First-principles data

H-decorated V_Ga near the SiO$_{2}$/polar-face GaN interface, d = 3.3 Å into GaN, interface 1: Ga-polar GaN(0001)/SiO$_{2}$ by hybrid DFT (HSE06) (remark: one site in one model; the defect moves or rebonds away from this site; this method missed its lab check) -> isotropic N-14 hyperfine coupling of the atom with the most spin (charge state +3) 16.8 MHz
N at an O vacancy near the interface of SiO$_{2}$ with the polar faces of 4H-SiC, depth 0.9 Å from interface 1 into amorphous SiO$_{2}$, 4H-SiC Si face (0001) by hybrid DFT (HSE06) (remark: one site in one model; its rebonding leaves an atom further out short of a bond; this method missed its lab check) -> isotropic N-14 hyperfine coupling of the atom with the most spin (charge state +2) 22.5 MHz
O vacancy with added N near the amorphous HfO$_{2}$/amorphous InGa$_{3}$Zn$_{2}$O$_{8}$ interface, 1.0 Å from interface 1 on the amorphous HfO$_{2}$ side by hybrid DFT (HSE06) (remark: one site in one model; the defect moves or rebonds away from this site; this method missed its lab check) -> isotropic N-14 hyperfine coupling of the atom with the most spin (charge state +4) 33.8 MHz
O vacancy with added N near the amorphous La$_{2}$O$_{3}$/amorphous SiO$_{2}$ interface, 0.5 Å from interface 1 on the amorphous La$_{2}$O$_{3}$ side by hybrid DFT (HSE06) (remark: one site in one model; this method missed its lab check) -> isotropic N-14 hyperfine coupling of the atom with the most spin (charge state +2) 24.6 MHz
a Ga dangling bond (backed by three N) with Mg in place of the Ga near the interface of SiO2 on the polar faces of Al0.25Ga0.75N, 0.6 Å into the Al0.25Ga0.75N from interface 1, the metal face, (0001), of Al0.25Ga0.75N against SiO2 by hybrid DFT (HSE06) (remark: one site in one model; this method missed its lab check) -> isotropic N-14 hyperfine coupling of the atom with the most spin (charge state +1) 32.1 MHz
an O vacancy with 2 N in place of 2 O beside it near the interface of amorphous SiO2 on amorphous InGaZnO4 (model 2), 6.6 Å into the amorphous InGaZnO4 from interface 1 by hybrid DFT (HSE06) (remark: one site in one model; involves a charge at which two N have bonded as N2 or its anion; this method missed its lab check) -> isotropic N-14 hyperfine coupling of the atom with the most spin (charge state +3) 39.0 MHz
aluminum vacancy near the Al$_{2}$O$_{3}$/Al$_{0.25}$Ga$_{0.75}$N(0001) interface, 0.8 Å into the Al$_{0.25}$Ga$_{0.75}$N from interface 1 (Ga-face (0001) Al$_{0.25}$Ga$_{0.75}$N against Al$_{2}$O$_{3}$), site bonded to 3 N + 1 O by hybrid DFT (HSE06) (remark: one site in one model; this method missed its lab check) -> isotropic N-14 hyperfine coupling of the atom with the most spin (charge state -1) 17.7 MHz
an Al vacancy near the interface of pseudomorphic Al0.5Ga0.5N on GaN(0001), 6.0 Å into the Al0.5Ga0.5N from interface 2, the N face, (000-1), of GaN against Al0.5Ga0.5N, at a site bonded to 4 N by hybrid DFT (HSE06) (remark: one site in one model; this method missed its lab check) -> isotropic N-14 hyperfine coupling of the atom with the most spin (charge state 0) 11.5 MHz
nitrogen on the oxygen site near the interface of a-Al$_{2}$O$_{3}$ on a-InGaZn$_{4}$O$_{7}$, site with 1 Al, 2 Ga and 1 Zn neighbors in amorphous InGaZn$_{4}$O$_{7}$, 1.0 Å away from interface 1 by hybrid DFT (HSE06) (remark: one site in one model; this method missed its lab check) -> isotropic N-14 hyperfine coupling of the atom with the most spin (charge state +4) 42.5 MHz
nitrogen on the oxygen site near the interface of a-Al$_{2}$O$_{3}$ on a-InGa$_{3}$Zn$_{2}$O$_{8}$, a-Al$_{2}$O$_{3}$ side, 1.8 Å from interface 1, local coordination 2 Al + 1 Ga by hybrid DFT (HSE06) (remark: one site in one model; this method missed its lab check) -> isotropic N-14 hyperfine coupling of the atom with the most spin (charge state +2) 35.2 MHz
a Ga vacancy near the interface of Si3N4 on the polar faces of Al0.25Ga0.75N, 3.9 Å into the Al0.25Ga0.75N from interface 2, the N face, (000-1), of Al0.25Ga0.75N against Si3N4, at a site bonded to 4 N by hybrid DFT (HSE06) (remark: one site in one model; the defect moves or rebonds away from this site; this method missed its lab check) -> isotropic N-14 hyperfine coupling of the atom with the most spin (charge state -2) 32.8 MHz
N-decorated V_O near the interface between the (001) face of monoclinic HfO$_{2}$ and amorphous SiO$_{2}$, 0.6 Å from interface 1 on the amorphous SiO$_{2}$ side by hybrid DFT (HSE06) (remark: one site in one model; this method missed its lab check) -> isotropic N-14 hyperfine coupling of the atom with the most spin (charge state 0) 21.7 MHz